DFT results

RhAu₂Zn₃ [P4/mmm] / rev-vdW-DF2 / average DOS within approximately ±0.4 eV of the Fermi level: 0.275 states/eV per atom